Calculated properties

hafnium zirconium oxide HfZrO4 (space group #7), Si–O defect pair (Si_Hf–O_i), polar orthorhombic phase, Hf and Zr in alternate (001) planes, charge +1, spin 1/2, about C1 symmetry, nucleus: Zr with 7 O at 2.03 to 2.31 Å, 2.91 Å from the atom with the most spin by DD-PBE0 on HSE06 geometries (remark: this charge is never the stable one) => CQ(⁹¹Zr) -45.2 MHz, integrated spin magnetization in the atom's Voronoi volume 0.002 electrons
monoclinic ZrO2, N–Ta defect pair (N_O–Ta_Zr), charge +1, spin 1/2, on the O site with 3 Zr at a mean 2.09 Å, about C1 symmetry, nucleus: Zr with 6 O at 2.03 to 2.26 Å and 1 N at 2.25 Å, 2.25 Å from the atom with the most spin by r²SCAN on HSE06 geometries (remark: not checked against measurements; this charge is never the stable one) => CQ(⁹¹Zr) -25.7 MHz